Calculated properties

1. Mo_Si defect 5.4 Å beneath the Sc-terminated (010) surface of ScSi, axes c < a < b: rev-vdW-DF2 perpendicular height of molybdenum measured from the outermost atoms of the clean surface -5.25 angstrom, shift of Mo from its lattice site 0.14 angstrom, distance between Mo and the closest Si atom 2.53 angstrom, distance between Mo and the closest Sc atom 2.72 angstrom, Bader charge on Mo -1.33 e, maximum atomic displacement d_max in the host 0.10 angstrom
2. Mo in place of one Ti atom 1.3 Å below the Al-terminated γ-TiAl(110) surface, indices of the four-atom cell: rev-vdW-DF2 perpendicular height of molybdenum measured from the outermost atoms of the clean surface -1.41 angstrom, shift of Mo from its lattice site 0.10 angstrom, distance between Mo and the closest Ti atom 2.72 angstrom, distance between Mo and the closest Al atom 2.77 angstrom, Bader charge on Mo -1.27 e, maximum atomic displacement d_max in the host 0.08 angstrom
3. substitutional Mo at the Ru site 4.2 Å below the Ru/Si-terminated (110) surface of CsCl-type RuSi: rev-vdW-DF2 perpendicular height of molybdenum measured from the outermost atoms of the clean surface -4.17 angstrom, shift of Mo from its lattice site 0.07 angstrom, distance between Mo and the closest Si atom 2.54 angstrom, distance between Mo and the closest Ru atom 2.96 angstrom, Bader charge on Mo 0.05 e, maximum atomic displacement d_max in the host 0.11 angstrom
4. Mo-doped W(100) (one substitutional dopant, site 1.5 Å below the surface): rev-vdW-DF2 perpendicular height of molybdenum measured from the outermost atoms of the clean surface -1.47 angstrom, shift of Mo from its lattice site 0.01 angstrom, distance between Mo and the closest W atom 2.49 angstrom, Bader charge on Mo 0.13 e, maximum atomic displacement d_max in the host 0.02 angstrom
5. Mo substituting for one Si atom at a depth of 0.4 Å in Si-terminated ZrSi2(021), axes c < a < b, Mo relaxes off the site: rev-vdW-DF2 (remark: a host atom moved far off its site) perpendicular height of molybdenum measured from the outermost atoms of the clean surface -2.10 angstrom, shift of Mo from its lattice site 1.70 angstrom, distance between Mo and the closest Si atom 2.38 angstrom, distance between Mo and the closest Zr atom 2.79 angstrom, Bader charge on Mo -0.42 e, maximum atomic displacement d_max in the host 1.43 angstrom
6. one Mo atom replacing one Si atom 4.4 Å under the Si-terminated (112) face of MoSi2 in its tetragonal form: rev-vdW-DF2 perpendicular height of molybdenum measured from the outermost atoms of the clean surface -3.68 angstrom, shift of Mo from its lattice site 0.68 angstrom, d(Mo–nearest Mo) 2.48 angstrom, distance between Mo and the closest Si atom 2.63 angstrom, Bader charge on Mo 0.29 e, maximum atomic displacement d_max in the host 0.53 angstrom
7. single Mo-for-W substitution 3.1 Å under the terminating Si plane of tetragonal WSi2(112): rev-vdW-DF2 perpendicular height of molybdenum measured from the outermost atoms of the clean surface -3.14 angstrom, shift of Mo from its lattice site 0.01 angstrom, distance between Mo and the closest Si atom 2.58 angstrom, Bader charge on Mo 0.14 e, maximum atomic displacement d_max in the host 0.20 angstrom
8. Mo substituting for one Si atom at a depth of 0.6 Å in Si-terminated C54 TiSi2(111), axes a < b < c: rev-vdW-DF2 (remark: the clean surface is partly reconstructed) perpendicular height of molybdenum measured from the outermost atoms of the clean surface -1.27 angstrom, shift of Mo from its lattice site 0.66 angstrom, distance between Mo and the closest Si atom 2.46 angstrom, distance between Mo and the closest Ti atom 2.55 angstrom, Bader charge on Mo -0.48 e, maximum atomic displacement d_max in the host 0.26 angstrom
9. Co/Si-terminated CoSi2(110) with one Si atom 1.9 Å below the surface replaced by Mo: rev-vdW-DF2 perpendicular height of molybdenum measured from the outermost atoms of the clean surface -1.80 angstrom, shift of Mo from its lattice site 0.07 angstrom, distance between Mo and the closest Co atom 2.30 angstrom, distance between Mo and the closest Si atom 2.69 angstrom, Bader charge on Mo 0.69 e, maximum atomic displacement d_max in the host 0.14 angstrom
10. Mo in place of one Rh atom in the top plane of the Rh(100) surface: rev-vdW-DF2 perpendicular height of molybdenum measured from the outermost atoms of the clean surface -0.04 angstrom, shift of Mo from its lattice site 0.04 angstrom, distance between Mo and the closest Rh atom 2.59 angstrom, Bader charge on Mo 0.83 e, maximum atomic displacement d_max in the host 0.04 angstrom
11. substitutional molybdenum impurity on a host site 0.7 Å below the stepped (211) face of iridium: rev-vdW-DF2 perpendicular height of molybdenum measured from the outermost atoms of the clean surface -0.72 angstrom, shift of Mo from its lattice site 0.04 angstrom, distance between Mo and the closest Ir atom 2.61 angstrom, Bader charge on Mo 1.03 e, maximum atomic displacement d_max in the host 0.05 angstrom
12. Mo-doped Ru(0001) (one substitutional dopant, site 4.2 Å below the surface): rev-vdW-DF2 perpendicular height of molybdenum measured from the outermost atoms of the clean surface -4.18 angstrom, shift of Mo from its lattice site 0.01 angstrom, distance between Mo and the closest Ru atom 2.66 angstrom, Bader charge on Mo 0.74 e, maximum atomic displacement d_max in the host 0.03 angstrom
13. Mo_Ti defect 4.0 Å beneath the Al-terminated (110) surface of Al3Ti: rev-vdW-DF2 perpendicular height of molybdenum measured from the outermost atoms of the clean surface -4.05 angstrom, shift of Mo from its lattice site 0.02 angstrom, distance between Mo and the closest Al atom 2.67 angstrom, Bader charge on Mo -1.44 e, maximum atomic displacement d_max in the host 0.08 angstrom
14. Mo substituting for one Al atom at a depth of 2.8 Å in Al-terminated RuAl(100): rev-vdW-DF2 perpendicular height of molybdenum measured from the outermost atoms of the clean surface -2.91 angstrom, shift of Mo from its lattice site 0.09 angstrom, distance between Mo and the closest Ru atom 2.54 angstrom, distance between Mo and the closest Al atom 2.90 angstrom, Bader charge on Mo 0.77 e, maximum atomic displacement d_max in the host 0.05 angstrom
15. Mo_Ta defect 1.2 Å beneath the Si-terminated (10-12) surface of TaSi2: rev-vdW-DF2 perpendicular height of molybdenum measured from the outermost atoms of the clean surface -1.32 angstrom, shift of Mo from its lattice site 0.11 angstrom, distance between Mo and the closest Si atom 2.51 angstrom, Bader charge on Mo 0.20 e, maximum atomic displacement d_max in the host 0.07 angstrom